r2SCAN+rVV10 run on orthorhombic PuSr₂CsCl₈ (Pmmm, no. 47) finished: magnetic moment on the plutonium atom = 4.78 μ_B
HSE06 run on orthorhombic CuYSrTe₃ (Cmcm, no. 63) finished: calculated Eg = 1.22 eV
r2SCAN+rVV10 run on triclinic C₁₈H₃₂Cl₂N₂O₄ (P1̄, no. 2) finished: nearest-neighbour H–N distance = 1.05 angstrom, nearest-neighbour C–H distance = 1.09 angstrom, nearest-neighbour C–O distance = 1.24 angstrom, shortest C–C distance = 1.40 angstrom, nearest-neighbour C–Cl distance = 1.74 angstrom
r²SCAN run on rhombohedral Mg₃YCs₂F₁₂ (R3̄m, no. 166) finished: net spin moment = 0.06 μ_B/atom
r²SCAN run on cubic AlMgSrBa (F4̄3m, no. 216) finished: reflectance at 450 nm = 61 %, reflectance at 550 nm = 65 %, reflectance at 633 nm = 59 %, reflectance at 650 nm = 57 %
r2SCAN+rVV10 shifted to the HSE06 gap run on monoclinic CsBSe₂ (C2/c, no. 15) finished: refractive index at 589 nm normal to the bc plane = 2.08, refractive index for 589 nm light polarised parallel to the b-axis = 2.13, nc(589 nm) = 2.30
r²SCAN run on SrRh4P3 (P4/mmm) finished: ΔEf = -0.99 eV/atom
HSE06 run on monoclinic Pu₃ThCs₂O₁₂ (C2/m, no. 12) finished: calculated Eg = 2.18 eV
r²SCAN run on hexagonal In₃Ag₂RhY₃ (P6̄2m, no. 189) finished: DOS at EF = 0.64 per eV per atom
r2SCAN+rVV10 run on monoclinic Bi₃Ca₂Ba₂ (C2/m, no. 12) finished: mh* (∥ b) = 0.35 m_0, a-axis hole mass mh,a = 1.9 m_0
r2SCAN+rVV10 run on rhombohedral ordered LiSr₀.₅Ca₀.₅I₃ (R3, no. 146) finished: nearest-neighbour Li–I distance = 2.93 angstrom, nearest-neighbour Ca–I distance = 3.11 angstrom, nearest-neighbour Sr–I distance = 3.23 angstrom
r²SCAN run on monoclinic FeAcN₃ (C2/m, no. 12) finished: density of states effective mass for electrons = 5.4 m_0, effective density of states for electrons at room temperature = 3.1e+20 per cm³, spacing of the two lowest conduction bands in the spin channel of the CBM = 0.02 eV, hole mass = 1.6 m_0, hole density-of-states effective mass = 4.3 m_0, effective density of states for holes at room temperature = 2.3e+20 per cm³
r²SCAN run on hexagonal AuTbGe (P6₃mc, no. 186) finished: shear modulus of elasticity = 50.1 GPa, Young modulus = 129 GPa, lateral contraction ratio ν = 0.29, crystallographic density Dx = 11.3 g/cm3, bulk modulus B = 98.1 GPa, universal elastic anisotropy (AU) = 0.31
r²SCAN run on triclinic ReCaBa₂O₆ (P1̄, no. 2) finished: maximum spin moment within an atomic sphere = 0.38 μ_B
r2SCAN+rVV10 run on triclinic C₉H₁₀NO₁₂Pr (P1̄, no. 2) finished: C45 = 2.6 GPa, C46 = -2.2 GPa, C56 = 4.7 GPa
r²SCAN run on monoclinic Sn₄Ir₂Ba₃ (C2/m, no. 12) (remark: metallic, and in good metals electrons carry most of the heat) finished: B/G ratio = 2.23, compressional wave velocity = 3.02 km s⁻¹, transverse acoustic velocity = 1.60 km s⁻¹, Debye velocity = 1.79 km s⁻¹, ΘD = 171 K, minimum phonon thermal conductivity = 0.36 W/mK
r2SCAN+U shifted to the HSE06 gap run on CsVHP3O10 (C2/c) finished: direct absorption onset at α = 1 μm⁻¹ = 5.14 eV, calculated absorption edge offset above Eg = 1.68 eV, direct absorption onset at α = 10 μm⁻¹ = 5.31 eV, 589 nm absorption coefficient due to k-conserving transitions = 0.00 per μm, maximum theoretical PV efficiency for a 0.5-micrometer-thick absorber (direct absorption only) = 0.0 %
r²SCAN run on trigonal AlCo₂Si₂ (P3̄m1, no. 164) finished: magnitude of e²qQ/h at the Al site = 14.8 MHz, highest NQR transition frequency for Al = 4.43 MHz, Vzz(Si) = -4.29 ×10²¹ V/m², η of the EFG at Si = 0.00
HSE06 run on Ba2PtS3 (Immm) finished: calculated min. direct gap = 0.46 eV
r²SCAN run on Sr2Cu(OH)6 (P21/c) finished: energy offset ΔE to the next same-spin valence band = 0.24 eV
r2SCAN+SOC run on triclinic Mo₃KCsO₁₀ (P1̄, no. 2) finished: spin splitting of the valence band = 0.00 meV, coefficient α of the SOC-induced valence-band spin splitting = 0.00 eV Å, conduction-band spin splitting = 0.00 meV, SOC-induced spin-splitting parameter α (conduction band) = 0.00 eV Å
r²SCAN run on monoclinic Zn₄Cu₂Hf₃ (C2/m, no. 12) finished: absorptive part of the interband relative permittivity at 3 eV = 9.7, absorptive part of the interband relative permittivity at 5 eV = 8.9
r²SCAN run on orthorhombic GaPtYCa (Amm2, no. 38) finished: unscreened Drude plasma energy = 3.36 eV, lowest principal unscreened plasma frequency = 2.98 eV, energy of the lowest plasmon mode = 12.77 eV, plasmonic quality factor −ε1/ε2 at 633 nm = 0.73, solar absorptance αs (opaque) = 39 %, visible light transmittance of a 10 nm film = 37 %
r2SCAN+rVV10 run on (N2H5)4(P4O12) (P-1) finished: mean atoms-in-molecules (AIM) charge on P = 3.85 e, mean atoms-in-molecules (AIM) charge on O = -1.56 e, mean atoms-in-molecules (AIM) charge on N = -0.80 e, mean atoms-in-molecules (AIM) charge on H = 0.48 e
r²SCAN run on TaPd2Au6 (C2/m) finished: ρλ product along the least favorable axis = 18.2 ×10⁻¹⁶ Ω m²
r2SCAN+rVV10 shifted to the HSE06 gap run on monoclinic NH₄BAsO₄F (Cc, no. 9) finished: direct absorption onset at α = 1 μm⁻¹ = 7.15 eV, calculated absorption edge offset above Eg = 0.28 eV, direct absorption onset at α = 10 μm⁻¹ = 7.67 eV, 589 nm absorption coefficient due to k-conserving transitions = 0.00 per μm, maximum theoretical PV efficiency for a 0.5-micrometer-thick absorber (direct absorption only) = 0.0 %
r²SCAN run on CsHSO4 (P21/c) finished: K0 = 18 GPa
r2SCAN+U+rVV10 shifted to the HSE06 gap run on tetragonal MnRbI₂Cl (P4/mmm, no. 123) finished: long-wavelength index of refraction = 1.96, electronic part of the relative permittivity (εel) = 3.83, real refractive index (589 nm) = 2.02, birefringence Δn at long wavelengths = 0.105, optical birefringence at 589 nm = 0.133, Abbe number = 19
r²SCAN run on Sc(OH)3 (R-3) finished: cell volume per atom = 8.7 A^3/atom
HSE06 run on monoclinic boron disulfide (P2₁/c, no. 14) finished: calculated Eg = 3.26 eV
r²SCAN run on tetragonal GaMnNi₂ (I4/mmm, no. 139) finished: DOS at EF = 0.35 per eV per atom
r2SCAN+rVV10 run on orthorhombic UPbS₃ (Pnma, no. 62) finished: calculated Eg (with SOC) = 0.00 eV